| crystal | case | theory | remark | quadrupole coupling C_Q of ⁷¹Ga [MHz] |
|---|---|---|---|---|
| amorphous InGaZnO4 | Ga atom (bonded to 5 O; to 6 O without the defect; 2.35 Å from the defect) at interstitial H (charge -1; as a hydroxyl; nearest metals Zn at 2.2 Å, Zn at 2.3 Å, Ga at 2.4 Å, In at 2.7 Å and In at 3.0 Å) | HSE06 on r2SCAN geometries | such values missed their lab check; a learned potential made the glass; it may ionize in a larger cell; metals trap two of the electrons, and in HSE06 such forms are almost never as stable as charge +1; includes a lasting rearrangement of the glass; the sign means little, as η is near 1 | 15.5 |